We ran r²SCAN on CaAl4 (I4/mmm) and found that its width of the hyperbolic range of photon energy is 0.16 eV, its chroma C* is 7, its lightness L* is 82, its redness a* is 2, its yellowness b* is -7 and its least plasma energy over polarisations is 2.94 eV. When Ta2OTe4Br10 (P-1, no. 2) is calculated with r²SCAN+D4, the magnetic moment is 0.00 μB per atom. We ran PBEsol on ThCr2Si2-type SrCo2Si2 (I4/mmm) and found that its volume is 15.9 Å³ per atom. We ran r²SCAN on K4P2S6 (C2/m, no. 12) and found that its formation energy is -1.04 eV per atom. When ZrSeS (P3m1, no. 156) is calculated with HSE06, the computed least direct gap is 2.06 eV. We ran r²SCAN on Al2UO6 (P-31m) and found that its density is 6.87 g/cm³, its energy above competing phases is 14 meV/atom and its cohesive energy is 6.56 eV/atom. When Ti(SeO3)2 (Pa-3) is calculated with DD-RSH-CAM with spin-orbit coupling, the computed excess of the least direct gap over the band gap by DD-RSH-CAM is 0.00 eV. When Mg2NiPdSb2 (P-4m2, no. 115) is calculated with r²SCAN+rVV10, the density is 6.55 g/cm³, the energy above competing phases is -6 meV/atom, the cohesive energy is 3.65 eV/atom and the states at Fermi level is 0.36 per eV per atom.